compound; case; theory; remark; thermodynamic threshold (T = 0 K) [eV]
gas-phase dissociative ionization e⁻ + Mn(OH)(acac) → Mn(acac)⁺ + OH + 2 e⁻; acac: acetylacetonato; r2SCAN-D4//ωB97X-D3(BJ); not checked against measurements; 10.53
gas-phase EI fragmentation pathway TeH(NiPr2) + e⁻ → [TeH]⁺ + NiPr2 + 2e⁻; -; ωB97M-V//ωB97X-D3(BJ); not checked against measurements; 10.64
the gas-phase ion-pair formation e⁻ + V(NtBu)I3 → V(NtBu)I2⁺ + I⁻ + e⁻; -; r2SCAN-D4//ωB97X-D3(BJ); not checked against measurements; 7.33
gas-phase dissociative electron attachment e⁻ + MoCl(NCMe)2 → Mo(NCMe)2 + Cl⁻; NCMe: acetonitrile; r2SCAN-D4//ωB97X-D3(BJ); not checked against measurements; 1.17
the gas-phase dissociative ionization e⁻ + PdCl2(cod) → PdCl(cod) + Cl⁺ + 2 e⁻; cod: 1,5-cyclooctadiene; ωB97M-V//ωB97X-D3(BJ); not checked against measurements; 15.80
gas-phase dissociative ionization e⁻ + TeCl(NHtBu) → TeCl⁺ + NHtBu + 2 e⁻; -; PBE0-D3(BJ)//ωB97X-D3(BJ); not checked against measurements; 11.05
gas-phase dissociative ionization e⁻ + Pd(NH2)(hfac) → Pd(NH2)⁺ + hfac + 2 e⁻; hfac: hexafluoroacetylacetonato; r2SCAN-D4//ωB97X-D3(BJ); not checked against measurements; 11.29
gas-phase dissociative electron attachment e⁻ + MgPh2 → MgPh⁻ + Ph; -; B2GP-PLYP-D3(BJ)//ωB97X-D3(BJ); not checked against measurements; 2.03
gas-phase dissociative ionization e⁻ + GeCl2(NMe2)2 → GeCl2(NMe2) + NMe2⁺ (rearranged) + 2 e⁻; -; ωB97M-V//ωB97X-D3(BJ); not checked against measurements; 8.75
the gas-phase dissociative electron attachment e⁻ + Mn(SiH3)(CO)5 → Mn(SiH3)(CO)4⁻ + CO; -; B2GP-PLYP-D3(BJ)//ωB97X-D3(BJ); not checked against measurements; -1.00
the gas-phase dissociative ionization e⁻ + Ta(OMe)3 → Ta(OMe)2 + OCH3⁺ (rearranged) + 2 e⁻; -; CCSD(T)//ωB97X-D3(BJ); "not checked against measurements; a ground state's spin is unsure"; 12.00
gas-phase dissociative ionization e⁻ + MgPhCl → MgCl + Ph⁺ + 2 e⁻; -; PBE0-D3(BJ)//ωB97X-D3(BJ); not checked against measurements; 11.15
gas-phase dissociative electron attachment e⁻ + AsMe2(NHtBu) → AsMe(NHtBu)⁻ + CH3; -; r2SCAN-D4//ωB97X-D3(BJ); not checked against measurements; 1.76
gas-phase ion-pair formation e⁻ + Hf(NMe2)3(OAc) → Hf(NMe2)3⁺ + OAc⁻ + e⁻; -; r2SCAN-D4//ωB97X-D3(BJ); not checked against measurements; 7.87
the gas-phase dissociative electron attachment e⁻ + NbCl4(OiPr) → NbCl4⁻ + OiPr; -; r2SCAN-D4//ωB97X-D3(BJ); not checked against measurements; 1.01
gas-phase dissociative electron attachment e⁻ + TiCl3(dmp) → TiCl2(dmp) + Cl⁻; dmp: 3-dimethylaminopropyl; PBE0-D3(BJ)//ωB97X-D3(BJ); not checked against measurements; 0.04